Simulation summary

When B2 IrAl (Pm-3m) (-2% uniaxial strain along [111]) is calculated with DFT (r2SCAN) (remark: doubtful), the density of states within about 0.2 eV of the Fermi level is 0.208 states/eV per atom.